MnZn<sub>2</sub>CaF<sub>8</sub> (I-4); r2SCAN+U; N<sub>V</sub> (300 K) 1.9e+21 per cm³; separation of the two highest valence bands in the VBM spin channel 0.03 eV; energy separation between the spin-up and spin-down valence-band maxima 1.44 eV